{"formula": "Cs2KYI6", "sg": "Fm-3m", "xc": "HSE06", "calculated VBM–CBM gap [eV]": 4.33}
{"formula": "TlNiF5", "sg": "C2/c", "xc": "r2SCAN+U", "largest local moment [Bohr magnetons]": 1.72, "magnetisation μ_0M [T]": 0.00, "E(lowest non-FM order) − E(FM) [meV per magnetic atom]": -20}